{"formula": "N1 P1 Sc3", "sg": "Cmcm", "case": "(131) surface plane", "xc": "r²SCAN+rVV10", "work function [eV]": 3.15}
{"formula": "Ba1 Ca1 In6 O12 Sr1", "sg": "P-6", "xc": "DFT-r2SCAN", "volume [Å³/atom]": 13.4}
{"formula": "Zr5Co4Ni", "sg": "Cmcm", "case": "(010) surface", "xc": "DFT-r2SCAN", "work function [eV]": 3.74}
{"formula": "LiZnCl3", "sg": "Cmc21", "case": "neutral Zn vacancy", "xc": "DFT-r2SCAN", "change of the net moment by a vacancy [μB]": 0.00}
{"formula": "Bi6 O8 S1", "sg": "C2/m", "xc": "DFT-r2SCAN", "net moment [μB/atom]": 0.00}
{"formula": "Ho1 In6 Ni4", "sg": "I-42m", "case": "(310) surface plane, spin-paired calculation", "xc": "DFT-r2SCAN", "surface energy [J/m2]": 1.28}
{"formula": "LaGaBiSb", "sg": "C2221", "case": "(150) surface", "xc": "r²SCAN+rVV10", "work function [eV]": 3.80}
{"formula": "Ba4 Pd1", "sg": "P2/m", "xc": "r²SCAN+rVV10", "net moment [μB/atom]": 0.06}
{"formula": "ScCoSi", "sg": "Pnma", "xc": "DFT-PBEsol", "bulk modulus [GPa]": 152}
{"formula": "TaMoO5", "sg": "C2/c", "xc": "DFT-r2SCAN", "net moment [μB/atom]": 0.00}
{"formula": "Ba7 O32 Pd1 W8", "sg": "P1", "xc": "B3LYP", "density [g/cm³]": 6.03, "energy above competing phases [meV/atom]": 31}
{"formula": "N2 Sc1 Zr1", "sg": "P4/mmm", "xc": "DFT-r2SCAN", "volume [Å³/atom]": 11.7}